DFT results

Q: What does DFT-r2SCAN give for interstitial Ti in α-AlF3 [R-3c] (remark: the spin is unsure; a lower state may be missing)?
A: The m_loc(Ti), q = +3, PAW-sphere projection is 0.93 μ_B, the m_loc(Ti), q = +2, PAW-sphere projection is 1.79 μ_B, the m_loc(Ti), q = +1, PAW-sphere projection is 2.27 μ_B, the m_loc(Ti), q = 0, PAW-sphere projection is 1.75 μ_B, the m_loc(Ti), q = -1, PAW-sphere projection is 2.12 μ_B and the m_loc(Ti), q = -2, PAW-sphere projection is 1.55 μ_B.

Q: What does DFT-r2SCAN give for interstitial Ti in cubic Y2O3 [Ia-3] (remark: the spin is unsure; a lower state may be missing)?
A: The m_loc(Ti), q = +1, PAW-sphere projection is 1.95 μ_B.